Calculated properties

| Compound | Space group | Case | Functional | Remark | Result |
|---|---|---|---|---|---|
| diamond-cubic silicon | Fd-3m | Mgᵢ diffusion, charge state +2 | r2SCAN meta-GGA | - | migration barrier in all three dimensions 1.08 eV |
| WC-type tantalum nitride | P-6m2 | Ga–vacancy pair moving on the Ta sublattice | r2SCAN meta-GGA | - | migration energy in the (0 0 1) plane 3.28 eV; highest solute-jump saddle-point energy Esp 0.76 eV; three-dimensional diffusion barrier (upper limit) 4.24 eV |
| bixbyite indium oxide | Ia-3 | Cl–vacancy pair moving on the O sublattice, charge state +3 | r2SCAN meta-GGA | - | migration barrier in all three dimensions 2.07 eV |
| zinc-blende boron nitride | - | Fᵢ diffusion, charge state +1 | RPA+ on r²SCAN's orbitals | r2SCAN's barrier changed by +0.38 eV from the smaller supercell to the larger, so it may not be converged in the cell's size; this method missed its lab check | migration energy for three-dimensional diffusion 1.81 eV |
| C54 titanium disilicide | Fddd | Pt–vacancy pair moving on the Ti sublattice | r2SCAN meta-GGA | - | Em along [0 1 1] 4.44 eV; highest solute-jump saddle-point energy Esp 2.30 eV; three-dimensional diffusion barrier (upper limit) 4.42 eV |
| perovskite lanthanum lutetium oxide | - | La vacancy (V(La)) diffusion, ion charge: 3, path: the easiest | HSE06 on a learned potential's paths | - | diffusion barrier 3.24 eV |
| MoS2 | P63/mmc | Cr migration by the interstitial mechanism, bulk 2H, charge +1, unpaired electrons: 5 | HSE06 hybrid DFT | - | migration energy in the (0 0 1) plane 0.56 eV |
| 3C-silicon carbide | F-43m | Cuᵢ diffusion, charge state +1 | r2SCAN meta-GGA | - | migration barrier in all three dimensions 1.72 eV |
| monoclinic Al₂Ca₃P₄ | C2/c | P vacancy (V(P)) diffusion, ion charge: -3, path: the easiest | r²SCAN on a learned potential's paths | - | diffusion barrier 0.90 eV |
| rutile titanium dioxide | P4₂/mnm | O vacancy (V(O)) diffusion, ion charge: -2, path: the easiest | r²SCAN on a learned potential's paths | - | diffusion barrier 1.08 eV |
| luzonite-type Ga₃InP₄ | P-43m | Inᵢ diffusion, ion charge: 3, path: the easiest | HSE06 on a learned potential's paths | - | diffusion barrier 0.92 eV |
| zinc-blende gallium phosphide | - | Caᵢ diffusion, charge state +2 | HSE06 hybrid DFT | - | migration energy for three-dimensional diffusion 1.60 eV |